{"formula": "tetragonal PuBa2SbO6", "sg": "I4/m, No. 87", "xc": "r2SCAN", "energy of formation [eV/atom]": -2.80}
{"formula": "TiVMoCo", "sg": "F-43m", "xc": "r2SCAN", "energy of formation [eV/atom]": -0.17}
{"formula": "cubic Ga2Ni6Tm3", "sg": "Im-3m, No. 229", "xc": "r2SCAN", "energy of formation [eV/atom]": -0.59}
{"formula": "cubic Zn4CoY", "sg": "F-43m, No. 216", "xc": "r2SCAN", "energy of formation [eV/atom]": -0.18}
{"formula": "monoclinic AcLaK2Te4", "sg": "P2/m, No. 10", "xc": "r2SCAN+rVV10", "energy of formation [eV/atom]": -1.75}
{"formula": "tetragonal InIr2Si2", "sg": "I4/mmm, No. 139", "xc": "r2SCAN", "energy of formation [eV/atom]": -0.56}
{"formula": "monoclinic Cu3Se2O6F2", "sg": "C2/m, No. 12", "xc": "r2SCAN+rVV10", "energy of formation [eV/atom]": -1.02}
{"formula": "monoclinic NH11F8", "sg": "P2_1/c, No. 14", "xc": "r2SCAN+rVV10", "energy of formation [eV/atom]": -1.49}
{"formula": "monoclinic Zn3V4Ta2N3", "sg": "C2/c, No. 15", "xc": "r2SCAN", "energy of formation [eV/atom]": -0.77}
{"formula": "hexagonal Sn3La10As3", "sg": "P-62m, No. 189", "xc": "r2SCAN", "energy of formation [eV/atom]": -1.03}
{"formula": "Sc6As2PTe3", "sg": "C2/m", "xc": "r2SCAN", "energy of formation [eV/atom]": -1.53}
{"formula": "orthorhombic Ru4TiHf3", "sg": "Pmmm, No. 47", "xc": "r2SCAN", "energy of formation [eV/atom]": -0.83}
{"formula": "tetragonal Ga3Cu4PdCa2", "sg": "P-4m2, No. 115", "xc": "r2SCAN", "energy of formation [eV/atom]": -0.34}
{"formula": "CsTlCuF6", "sg": "Imma", "xc": "r2SCAN", "energy of formation [eV/atom]": -2.21}
{"formula": "monoclinic Ag3RbTeSe", "sg": "C2/m, No. 12", "xc": "r2SCAN+rVV10", "energy of formation [eV/atom]": -0.46}
{"formula": "tetragonal Pt2V5Ti", "sg": "P-4m2, No. 115", "xc": "r2SCAN", "energy of formation [eV/atom]": -0.53}
{"formula": "monoclinic BeNaH3", "sg": "P2_1/c, No. 14", "xc": "r2SCAN", "energy of formation [eV/atom]": -0.25}
{"formula": "La2PuS3", "sg": "P-3m1", "xc": "r2SCAN", "energy of formation [eV/atom]": -2.34}
{"formula": "monoclinic RhAgSe4", "sg": "P2/m, No. 10", "xc": "r2SCAN", "energy of formation [eV/atom]": -0.28}
{"formula": "rhombohedral AcIn2KBr6", "sg": "R3, No. 146", "xc": "r2SCAN+rVV10", "energy of formation [eV/atom]": -1.56}
{"formula": "monoclinic Ga2Pd8Te", "sg": "C2/m, No. 12", "xc": "r2SCAN", "energy of formation [eV/atom]": -0.45}
{"formula": "cubic SnPtYLi", "sg": "F-43m, No. 216", "xc": "r2SCAN", "energy of formation [eV/atom]": -0.99}
{"formula": "Ra2YbNbO6", "sg": "Fm-3m", "xc": "r2SCAN", "energy of formation [eV/atom]": -3.23}
{"formula": "monoclinic C16H14N4O6", "sg": "C2/c, No. 15", "xc": "r2SCAN+rVV10", "energy of formation [eV/atom]": -0.31}